Computed values

LAK gives NaSbSeS (P2/m) a strong-absorption edge at α = 10 × 10⁴ cm⁻¹ of 2.044 eV, a reflectivity at 589 nm of 35.36 %, a RI at 589 nm of 3.865, an optical constant k at λ = 589 nm of 0.498, a RI at 193 nm of 0.921 and an optical constant k at λ = 193 nm of 2.232.
M11 predicts that Cs<sub>2</sub>RbNa<sub>15</sub>As<sub>6</sub> (P31m) has a strong-absorption edge at α = 10 × 10⁴ cm⁻¹ of 4.755 eV, a reflectivity at 589 nm of 11.14 %, a RI at 589 nm of 2.002, an optical constant k at λ = 589 nm of 0.000, a RI at 193 nm of 2.642 and an optical constant k at λ = 193 nm of 1.238.
r2SCAN predicts that LaLuTa<sub>2</sub>N<sub>4</sub>O<sub>2</sub> (Fmm2) has a strong-absorption edge at α = 10 × 10⁴ cm⁻¹ of 2.075 eV, a reflectivity at 589 nm of 32.71 %, a RI at 589 nm of 3.597, an optical constant k at λ = 589 nm of 0.501, a RI at 193 nm of 2.201 and an optical constant k at λ = 193 nm of 1.277.
HSE06 predicts that Zn3P2O8 (P-1) has a strong-absorption edge at α = 10 × 10⁴ cm⁻¹ of 7.303 eV, a reflectivity at 589 nm of 6.394 %, a RI at 589 nm of 1.677, an optical constant k at λ = 589 nm of 0.000, a RI at 193 nm of 1.904 and an optical constant k at λ = 193 nm of 0.027.